Computed values

| Compound | System | Functional | Result |
|---|---|---|---|
| a 3-atom In cluster on Si(111), with one H on each top Si atom | lowest heaped or upright form | r²SCAN+rVV10 | shortest In-In distance in the cluster 2.94 angstrom; shortest distance to a surface H atom 2.48 angstrom; Bader charge transfer from the cluster to the support (positive when the cluster loses electrons) 0.23 e; sum of the Hirshfeld spin moments of the cluster atoms 2.6 μB; cluster–substrate binding energy excluding the relaxation of the detached cluster (positive = bound) 0.52 eV |
| a 4-atom In cluster on bare monoclinic HfO2(-111) | lowest heaped or upright form | r²SCAN+rVV10 | shortest In-In distance in the cluster 2.87 angstrom; shortest distance to a surface O atom 2.17 angstrom; Bader charge transfer from the cluster to the support (positive when the cluster loses electrons) 0.44 e; sum of the Hirshfeld spin moments of the cluster atoms 0.0 μB; cluster–substrate binding energy excluding the relaxation of the detached cluster (positive = bound) 3.18 eV |